Computed values

formula	space group	functional	volume at 300 K with vibrations by a learned potential [Å³ per atom]
Cr2O5	Pmmn, orthorhombic	a learned potential, at 300 K with vibrations, on a structure that the potential relaxed and DFT didn't	13.27
MgSn2F6	P21/c, monoclinic	a learned potential, at 300 K with vibrations, on a structure that the potential relaxed and DFT didn't	18.92
La2SmV3O12	I41/amd, tetragonal	a learned potential, at 300 K with vibrations, on a structure that the potential relaxed and DFT didn't	14.77
MgGe2F6	P21/c, monoclinic	a learned potential, at 300 K with vibrations, on a structure that the potential relaxed and DFT didn't	18.65